First-principles data

| Formula | Symmetry | Method | Result |
|---|---|---|---|
| Na5Sr2Bi3 | I4/mmm | r2SCAN meta-GGA | calculated energy band gap 0.41 eV |
| As2GaN3 | No. 156 | DFT (PBEsol) | calculated density 4.628 g/cm³; ⟨dNN⟩ 1.938 Å; length of lattice vector a 3.075 Å; c lattice constant 22.93 Å; mean As-site bond distance (CN = 4) 2.274 Å |